| Compound | Space group | Theory | Wavelength of the dip in reflectivity [nm] | R at the reflectance dip [%] |
|---|---|---|---|---|
| PdAu2Bi | F-43m, no. 216 | r²SCAN | 400 | 49 |
| DyHg | Pm-3m, no. 221 | r²SCAN | 630 | 48 |
| SrPtN | P4_2/mmc, no. 131 | r²SCAN | 400 | 19 |
| Sc2MgZr2 | P-3m1, no. 164 | r²SCAN | 600 | 56 |
| Sr3Ni4Sb4 | I-43m, no. 217 | r²SCAN | 600 | 40 |
| Hf2TaTe6 | C2/m, no. 12 | r2SCAN+rVV10 | 530 | 23 |
| Au2InGeTe4 | I-4, no. 82 | r2SCAN+rVV10 | 450 | 35 |
| SrZnSn2 | P21/m | r²SCAN | 580 | 47 |
| inverse Heusler Mn2NiGe | - | r²SCAN | 510 | 43 |
| Ni2AuZn4 | I4/mmm, no. 139 | r²SCAN | 480 | 50 |
| Sc6Pd5Sn | Cmmm, no. 65 | r²SCAN | 460 | 27 |
| Na15Sn4 | I-43d, no. 220 | r²SCAN | 460 | 45 |